First-principles data

P42/nmc-phase Hf₀.₅Zr₀.₅O₂ whose cation sites are 6.25% Gd and whose O sites are 1.56% vacant, the vacancies compensating the dopant, epitaxially strained to the (111) plane of the polar phase at -3% biaxial strain, in its own lowest-energy orientation, single Hf₁₅Zr₁₅Gd₂O₆₃ SQS / PBEsol (remark: the same calculation in r2SCAN+rVV10 missed its lab check; the tetragonal cell is distorted, and is tetragonal only on average) / relative energy with respect to the ferroelectric Pca2_1 film -40.3 meV per formula unit
am-SiO₂ with a surface OH concentration of 4.1 per nm², N atom (in C3H8HfN; bonded to 2 C and Hf) of the adsorbed product of the step O-H* + (O)2Hf(NEtMe)2* → (O)3Hf(NEtMe)* + HNEtMe (earlier: Hf(NEtMe)4 binds at O-H and loses NEtMe as HNEtMe, then the grafted group loses NEtMe as HNEtMe to another O-H), surface coverage 0.69 nm⁻² / PBEsol ΔSCF on r2SCAN+rVV10 geometries (remark: its lab check passed, but had no case like this; one small patch, and a learned potential made the glass; the surface is metastable, as it has a lower form; the product may have lower forms) / EB(N 1s) (adsorbate-free surface E_vac = 0, calibrated to one experimental line) 403.84 eV
a-InGaZnO₄ (cooling rate 3 K/ps), Ga atom (bonded to 4 O; 3.24 Å from the defect) at an O vacancy (charge 0; the missing O was bonded to 1 In, 1 Ga and 2 Zn; nearest metals Zn at 1.4 Å, Zn at 1.7 Å, In at 2.3 Å, Ga at 2.7 Å and Ga at 3.1 Å) / r2SCAN (remark: not checked against measurements; a learned potential made the glass; includes a lasting rearrangement of the glass; with the core hole its sign may differ) / Ga 1s binding energy shift in the initial-state approximation, relative to the Ga mean in the pristine film -0.15 eV / initial-state ΔBE(Ga 1s) vs. the same atom without the defect 0.03 eV
amorphous Al2O3 with 7.2 OH per nm², O atom (bonded to H and C, and to Al of the surface) of intact adsorbed BuOH, coverage 0.90 per nm² / HSE06 ΔSCF on r2SCAN+rVV10 geometries (remark: not checked against measurements; one small patch, and a learned potential made the glass; the surface is metastable, as it has a lower form) / core-level O 1s binding-energy shift (relative to O bonded to H and C in gaseous BuOH) 0.87 eV